Task: estimate the r2SCAN meta-GGA result for VRh₆Pt₅ (Cmmm, orthorhombic).
Answer: density of states at the Fermi level with spin-orbit coupling 1.00 per eV per atom and cohesive energy with SOC 5.38 eV per atom

Q: What does r2SCAN meta-GGA give for Th₂(BO₄)(PO₄) (P2₁/c, monoclinic)?
A: The computed smallest same-k valence-to-conduction gap with SOC is 5.09 eV.